First-principles data

Ta4NiAl in P4/mcc, (102) surface, no spin | r2SCAN | work function 4.10 eV
MnCo2Ga4 in P4/mmm, (312) surface plane | r2SCAN | work function 4.30 eV
1T-ZrTe2 in P-3m1, (0001) surface plane | rev-vdW-DF2 | work function 5.09 eV
BaAgIn4 in Cmcm, (130) surface plane | r2SCAN | work function 3.82 eV
Hf2TcGa2 in P4/mbm, (221) surface plane | r2SCAN | work function 4.26 eV
LaCoSb2 in P4/nmm, (100) surface plane | r2SCAN | work function 3.69 eV
Co5Al6 in Immm, (100) surface plane | r2SCAN | work function 4.70 eV
YRh5 in P6/mmm, (30-31) surface plane | r2SCAN | work function 4.30 eV
L12 Fe3Ga in Pm-3m, (221) surface plane | r2SCAN | work function 4.35 eV
6R-CaSi2 in R-3m, (10-14) surface | r²SCAN+rVV10 | work function 4.04 eV
MgCu3Au4 in I4/mmm, (114) surface plane | r2SCAN | work function 4.70 eV
TiWAl6 in P4/mmm, (110) surface plane | r2SCAN | work function 4.12 eV